DFT results

SnCdK<sub>2</sub> in Cmcm by r²SCAN → shortest Cd–Sn bond length 2.78 angstrom, shortest K–Sn bond length 3.73 angstrom
Tl<sub>2</sub>Au<sub>2</sub>Cs<sub>2</sub>O in C2/m by r²SCAN → shortest Tl–O bond length 2.26 angstrom, closest Au–Au contact distance 2.75 angstrom, shortest Cs–O bond length 3.19 angstrom